Simulation summary

Li2AuAlAs2 (R3m), neutral Au-on-Al antisite, 24-atom cell, from the pure elements
functional: PBE+D3(BJ)
remark: doubtful: it includes the strain energy of another functional's geometry
defect formation enthalpy ΔHf: 0.1 eV

TaSiC2 (P6_3mc), Vac(Si)^{×} center, 32-atom cell, from the pure elements
functional: DFT (PBEsol)
defect formation enthalpy ΔHf: 4.5 eV

ordered Sc0.8In0.2N (I4/m), Vac(Sc)^{×} center, 30-atom cell, from the pure elements
functional: BLYP
remark: doubtful: it includes the strain energy of another functional's geometry
defect formation enthalpy ΔHf: 8.6 eV

Ti2GaAs3 (P-6m2), Vac(As)^{×} center (6-fold site), 24-atom cell, from the pure elements
functional: DFT (PBE)
defect formation enthalpy ΔHf: 3.2 eV

In2Ga4Sb3As3 (P3m1), As(Sb)^{×} center (site 2 of 3), 36-atom cell, from the pure elements
functional: DFT (PBE)
defect formation enthalpy ΔHf: -0.3 eV

ordered Si0.5Ge0.5 (R-3m), Ge(Si)^{×} center, 64-atom cell, Si-rich
functional: DFT (PBEsol)
defect formation enthalpy ΔHf: 0.0 eV

ScSb3Se2Te4, Se(Sb)^{×} center (site 1 of 3) in a sheet, 20-atom cell, from the pure elements
functional: PET-OMat-S (machine-learned potential)
defect formation enthalpy ΔHf: 0.7 eV

BiSb3Se3Te3, neutral Se vacancy (next to 2 Bi and 4 Sb) in a sheet, 20-atom cell, from the pure elements
functional: DFT (PBEsol)
defect formation enthalpy ΔHf: 1.9 eV